crystal; symmetry; functional; atomic volume [Å³/atom]
MgO₆SiW; No. 149; r2SCAN; 9.3